Simulation summary

ordered Cd0.2Zn0.8S (space group P3m1, no. 156), indium-on-cadmium substitution (In_Cd), at (0, 0, 0) on Wyckoff site 1a, growth optimized to form this defect by r2SCAN with HSE06 band edges (remark: further charges may be stable) -> E_form at the VBM (q = +1) -1.56 eV, E_form at the VBM (q = -1) 3.52 eV
C15 YbIr2, (100) facet, 2 Ir termination above Yb and, on the other side, Yb termination above 2 Ir by r²SCAN -> mean surface excess energy per unit area 2.14 J/m^2, half the trace of the mean surface stress tensor (tensile positive) 2.4 N/m
Bi6ZrO12 (space group R-3, no. 148), (10-11) facet, O termination above BiO by r²SCAN -> surface relaxation Δz of the outer O atoms (relative to the slab center, outward positive) -0.97 Å
BaAg (space group Pnma, no. 62), (100) facet, Ba termination above Ag by r²SCAN -> surface formation energy 0.55 J/m^2
MgWO4 (space group P2/c, no. 13), (11-1) facet, O termination above O and MgWO2, from the bulk band edges by r²SCAN -> electron affinity (EA) 4.76 eV
ScSbSe3 (space group R3m), Sb vacancy by r2SCAN+rVV10 with HSE06 band edges (remark: further charges may be stable) -> (0/-) defect level above the top of the valence band 0.01 eV, (0/-) defect level below the bottom of the conduction band 1.23 eV, (-/2-) defect level above the top of the valence band 0.04 eV, (-/2-) defect level below the bottom of the conduction band 1.20 eV, (2-/3-) defect level above the top of the valence band 0.09 eV, (2-/3-) defect level below the bottom of the conduction band 1.15 eV
α-quartz GeO2 (space group P3121, no. 152), vacancy–hydrogen defect pair (V_O–H_i) by HSE (remark: the host may rearrange around H_i(-1)) -> complex binding energy for Fermi energy at the conduction band edge (positive means attraction) 0.48 eV
TiSn2O4 (space group P42/mbc), Sn vacancy by r2SCAN with HSE06 band edges (remark: further charges may be stable) -> (-/2-) defect level above the top of the valence band 0.15 eV, (-/2-) defect level below the bottom of the conduction band 1.81 eV
M-Nb2O5 (space group I4/mmm), neutral Nb vacancy, site 8i at 0.4 0 0, Nb-rich by r²SCAN -> energy of formation 11.07 eV
Ca3(PO4)2 (space group R-3m), interstitial O by r2SCAN with HSE06 band edges (remark: further charges may be stable) -> (+/0) defect level above the top of the valence band 1.35 eV, (+/0) defect level below the bottom of the conduction band 6.13 eV, (0/2-) defect level above the top of the valence band 3.11 eV, (0/2-) defect level below the bottom of the conduction band 4.37 eV
K2Na3SiP3 (space group Pnma, no. 62) by r2SCAN+rVV10 -> formation energy per atom -0.56 eV atom⁻¹
Nd2Ni2In (space group P4/mbm, no. 127), (100) facet, Nd termination above Ni by r²SCAN -> electron work function 2.79 eV
V4C3 (space group Cmmm, no. 65) by r²SCAN -> calculated band gap 0.00 eV
Ca5P3F (space group P63/mcm, no. 193), (0001) facet, half a plane of Ca2F termination above Ca3P3, from the bulk band edges by r²SCAN -> IP 2.08 eV
hafnon (HfSiO4), silicon–titanium defect pair (Si_Hf–Ti_Hf) by HSE (remark: Si_Hf–Ti_Hf(-4) may not be converged; shallow levels aren't counted) -> lowest stable charge state q_min -4 e
layered perovskite NaLaTiO4, (001) facet, Na termination above O, from the bulk band edges by HSE -> electron affinity (EA) 1.65 eV